Calculated properties

Task: estimate the HSE06 on r2SCAN geometries result for an O atom (bonded to 4 In; to 4 In and 1 Zn without the defect; 2.88 Å from the defect) at interstitial H (charge +1; as a hydroxyl; nearest metals Zn at 2.6 Å, Ga at 2.6 Å, Zn at 2.7 Å, In at 2.8 Å and In at 3.2 Å) in melt-quenched amorphous InGaZnO₄ (quench rate 3 K/ps) (remark: such values missed their lab check; a learned potential made the glass; includes a lasting rearrangement of the glass; the sign means little, as η is near 1).
Answer: quadrupole coupling C_Q of ¹⁷O -1.73 MHz